Compound & Case & Method & Remark & Result \\
\hline
clean Si(001)-2×1 & band of the antisymmetric Ge-Si stretch of SiH2 bonded to two Ge (one mode per cell) at the reacting site after the step SiH2(g) → SiH2* (at the two atoms of one dimer (bare Ge and bare Ge)), 2.4 nm² cell & DFT (PBEsol) & not checked against measurements; the product may have lower forms; less sure, as it couples to atoms that were held & absolute IR intensity A per cell (E-field perpendicular to the surface) 0.1 km/mol \\
α-cristobalite SiO2(101) surface with 4.9 single silanol groups per nm² & band of the Hf-O stretch of OH bonded to Hf (mixed with the motion of the slab's own bonds; the highest in wavenumber of 3 such; one mode per cell) at the reacting site before the step Hf-O-H* + ZrCl4 → Hf-O-ZrCl3* + HCl (earlier: HfCl4 binds at O-H and loses Cl as HCl, then H2O replaces the grafted group's Cl with OH, releasing HCl (three times)), in-plane cell area of 1.6 nm² & DFT (PBEsol) & not checked against measurements; less sure, as it couples to atoms that were held; rough, from few k-points & I_IR per cell (in-plane, x + y) 32 km/mol \\